Q: What does HSE give for the Sn_Hf-W_Hf associate in monoclinic hafnium(IV) oxide (+1 charge state, S = 1/2, symmetry close to C1)?
A: The net unpaired spin on all hafnium atoms combined is 0.03 electrons, the net unpaired spin on all oxygen atoms combined is 0.21 electrons, the net unpaired spin on all tin atoms combined is 0.00 electrons and the net unpaired spin on all tungsten atoms combined is 0.76 electrons.